First-principles data

compound  symmetry  system  lab value  theory  remark  result
Na2SrCdSb2  Pmc21  -  -  DFT (PBEsol)  -  volume 29 Å³/atom
trigonal Ge6SiC(11-20) surface  P3m1  9.6 Å film  -  DFT (PBE)  -  ionization energy 4.4 eV
4H-tin disulfide  -  2D sheet, 5 layers  SnS2 (P-3m1): ionisation energy 6.44 eV (single crystal, 300 K, slight surface contamination, possible band bending, XPS)  HSE06@PBE  doubtful  ionization energy 7.1 eV
NiB  Cmcm  (001) surface, 8.9 Å film  -  DFT-LDA  -  work function 5.5 eV
Cu2Sb-type manganese aluminum germanide  -  -  ordered moment 1.7 μB (Cu2Sb type, for Mn, M(I) site)  DFT (PBE)  -  density of states within about 0.4 eV of the Fermi level 0.492 states/eV per atom; spin polarisation near the Fermi level -31.41 %; largest spin moment on one atom 1.806 μB
TiAsCl  -  2D sheet  -  HSEsol  doubtful  electron affinity 4.1 eV
monoclinic PdTeSe  C2/m  -  -  DFT (PBE)  -  volume 23 Å³/atom
PbBr2  P63mc  neutral Br-on-Pb antisite, 24-atom cell, Br-rich  -  PET-OMat-S (machine-learned potential)  doubtful: it includes the strain energy of another functional's geometry  defect formation energy 1.1 eV
cubic Ag3Pd  Pm-3m  -  -  DFT (PBEsol)  -  density of states within about 0.4 eV of the Fermi level 0.283 states/eV per atom
tetragonal ZrNi4As2(001) surface  P42/mnm  9.3 Å film  -  WC  doubtful: it includes the strain energy of another functional's geometry  surface energy 2.0 J/m2
hexagonal WSi2  P6422  (11-20) surface, 10.0 Å film  -  PET-OMat-S (machine-learned potential)  -  surface energy 1.9 J/m2
monoclinic Hg3Zn3Te4Se2  Cm  -  -  DFT (PBEsol)  -  energy of formation -0.3 eV/atom
orthorhombic Mg2ZnO3(001) surface  Immm  4.5 Å film  -  r2SCAN meta-GGA  -  ionization energy 4.1 eV
PdNiGeSi  -  (100) film, about 8 Å thick (on the ordered crystal's own axes), with Ta for the outermost Ge  -  optB88-vdW  -  work function 4.5 eV
rhombohedral HfZrV2H8  R-3m  -  -  DFT (PBE)  -  volume 8 Å³/atom
hexagonal Ti2OS2(11-20) surface  P-6m2  6.7 Å film  -  SevenNet-l3i5 (machine-learned potential)  -  surface energy 1.1 J/m2